First-principles data

rhombohedral GaIrSrBa (space group R3m, #160) was studied in HSE, where its calculated band gap equals 0.00 eV.
Within HSEsol, rhombohedral Al₃Ga₄As₃Sb₄ (space group R3m, #160) is found to have a calculated band gap of 0.28 eV.
Within AM05, rhombohedral Sn₂Ni₃Ag₂ (space group R-3m, #166) is found to have a calculated band gap of 0.00 eV.
Within rVV10, Pb2CdO2I2 (space group C2/m) is found to have a calculated band gap of 2.02 eV.
trigonal Sn₂GeSi₉ (space group P3m1, #156) (+2.4% uniaxial strain along [0001]) was studied in HSE, where its calculated band gap equals 0.00 eV.
trigonal zinc sulfide (space group P3m1, #156) was studied in HSE, where its calculated band gap equals 3.43 eV. In the lab, ZnS (phase not stated) shows a band gap of 3.8 eV (n-type).
trigonal RhKS₂ (space group P-3m1, #164) was studied in TASK, where its calculated band gap equals 1.68 eV.
rhombohedral SnPbSe₂ (space group R3m, #160) was studied in HSE, where its calculated band gap equals 0.87 eV.
lithium niobate-type magnesium titanate (-1.5% uniaxial strain along [0001], other dimensions held) was studied in r²SCAN, where its calculated band gap equals 3.86 eV. Experimentally, unstrained MgTiO3 (geikielite, R-3) has a band gap of 3.7 eV.
monoclinic ZrMg₂S₄ (space group C2/m, #12) was studied in M05, where its calculated band gap equals 3.14 eV.
Within HSE, trigonal Zn₅MgTe₆ (space group P-31m, #162) is found to have a calculated band gap of 0.00 eV.
Within GW (G0W0 from HSE06), rock-salt ZnO (space group Fm-3m) is found to have a calculated band gap of 3.19 eV. In the lab, ZnO (phase not stated) shows a band gap of 3.37 eV (direct, bulk, approximate).
Within r2SCAN0, rhombohedral GaInPSb (space group R3m, #160) is found to have a calculated band gap of 0.52 eV.
CsAu2RhCl6 (space group R-3) was studied in DFT-LDA, where its calculated band gap equals 1.17 eV.
elpasolite InNaCs₂Br₆ was studied in M06-HF, where its calculated band gap equals 8.53 eV.
Within HSE, orthorhombic HgCa₂F₆ (space group Immm, #71) (-2.4% biaxial strain in the (001) plane) is found to have a calculated band gap of 4.98 eV.
tetragonal Cd₄BeS₅ (space group I-4, #82) (at 2 GPa) was studied in HSE, where its calculated band gap equals 2.68 eV.
chalcopyrite InAuTe₂ was studied in optB88-vdW, where its calculated band gap equals 0.00 eV.
tetragonal HgCd₂MgTe₄ (space group I-42m, #121) was studied in GLLB-SC, where its calculated band gap equals 1.54 eV.
trigonal HgZnTe₂ (space group P3m1, #156) was studied in MGGAC, where its calculated band gap equals 1.20 eV.
2H-VSe2 (space group P63/mmc) was studied in HSE, where its calculated band gap equals 0.63 eV.
Within AM05, Ca2CdC3N6 (space group C2/m) is found to have a calculated band gap of 3.02 eV.
InAlSe3 (space group R3c) (on the lattice of InAlS3) was studied in r²SCAN, where its calculated band gap equals 1.77 eV.
cubic InAu₂Y (space group Fm-3m, #225) (on the lattice of ZrAu2In) was studied in HISS, where its calculated band gap equals 0.00 eV.
rhombohedral In₇N₃Sb₄ (space group R3, #146) (at 4 GPa) was studied in HISS+SOC (remark: doubtful), where its calculated band gap equals 0.44 eV.
zinc-blende cupric oxide (-2.4% uniaxial strain along [110]) was studied in DFT-LDA, where its calculated band gap equals 0.00 eV.
trigonal Si₂GeSn (space group P3m1, #156) (-3% biaxial strain in the (10-10) plane) was studied in WC, where its calculated band gap equals 0.00 eV.
tetragonal GeSi₃ (space group P-4m2, #115) (-1.5% biaxial strain in the (001) plane) was studied in GFN1-xTB (tight binding) (remark: doubtful: the gap is so narrow that the bands may be crossed or inverted), where its calculated band gap equals 0.03 eV.
trigonal IrSF (space group P3m1, #156) (at 6 GPa) was studied in GW (G0W0 from r2SCAN), where its calculated band gap equals 2.09 eV.
Pt2PdAl (space group Fmmm) was studied in SOGGA, where its calculated band gap equals 0.00 eV.
tetragonal Cd₃MgO₄ (space group P-4m2, #115) was studied in DFT-LDA (remark: doubtful: the gap is so narrow that the bands may be crossed or inverted), where its calculated band gap equals 0.14 eV.
trigonal GaPSiSe (space group P3m1, #156) (on the lattice of GaPSiS) was studied in r2SCAN+D3(BJ), where its calculated band gap equals 0.72 eV.